Calculated properties

Compound & Symmetry & Theory & E_form [eV per atom] & experiment \\
\hline
InSbSe2 & R-3m & r2SCAN+rVV10 & -0.32 & - \\
MgSnN2 & I-42d & r²SCAN & -0.48 & - \\
cubic perovskite CsCaF3 & Pm-3m & r²SCAN & -3.74 & - \\
PbLa3VO8 & Cmcm & r²SCAN & -3.16 & - \\
BaZn & Pm-3m & r²SCAN & -0.16 & - \\
MgZr2O5 & Cmcm & r²SCAN & -3.50 & - \\
Dy3Ga2 & I4/mcm & r²SCAN & -0.65 & - \\
Cr2S3 & P-31c & r²SCAN & -1.04 & Cr2S3 (phase not stated): formation enthalpy -432.3 kJ/mol, or -0.8961 eV/atom (298.15 K) \\
Ba(OH)2·H2O & Pmc21 & r2SCAN+rVV10 & -1.66 & Ba(OH)2(H2O) (phase not stated): formation enthalpy -299 kcal/mol (298 K) \\
teepleite (Na2[B(OH)4]Cl) & - & r²SCAN & -1.71 & - \\
InSb2S4Cl & C2/m & r2SCAN+rVV10 & -0.62 & - \\
Zr(AsO4)F & C2/m & r²SCAN & -2.61 & - \\
ZrSnO3 & R-3 & r2SCAN+rVV10 & -2.70 & - \\
CaCr2F10 & C2 & r2SCAN+U & -3.00 & - \\
LiNbO3-type ZnTiO3 & R3c & r²SCAN & -2.63 & ZnTiO3 (R-3): formation enthalpy -309.1 kcal/mol (298 K) \\
alpha2-Ti3Al & - & r²SCAN & -0.30 & formation enthalpy -101.2 kJ/mol (from fcc Al and alpha-Ti) \\
Al3CrO6 & Pc & r2SCAN+U & -3.12 & - \\
BaSr2CaSe4 & P2/m & r2SCAN+rVV10 & -2.34 & - \\
Cu2CdSnSe3S & Cm & r²SCAN & -0.47 & - \\
AlSiTe3 & P-31m & r2SCAN+rVV10 & -0.33 & - \\
Ag3AsSe4 & Pmn21 & r2SCAN+rVV10 & -0.09 & - \\
Zn2GeTe4 & I-42m & r2SCAN+rVV10 & -0.31 & - \\
InMo3Te3 & P63/m & r2SCAN+rVV10 & -0.28 & - \\
kotoite-type Cd3(BO3)2 & - & r²SCAN & -1.92 & - \\
Ag3CrO4F & P-43m & r²SCAN & -1.16 & - \\
Y2CuAuO4 & P-6m2 & r²SCAN & -2.52 & - \\
Ba2SrMoO6 & C2/m & r²SCAN & -2.87 & - \\
ScTaO4 & P21/c & r²SCAN & -3.45 & - \\
AgNiCo3O8 & C2/m & r2SCAN+U & -0.84 & - \\
SrSm2Al2O7 & I4/mmm & r²SCAN & -3.53 & - \\
NaNiH3 & Pm-3m & r²SCAN & -0.23 & - \\
Cu3NbTe2S2 & Cmm2 & r²SCAN & -0.54 & - \\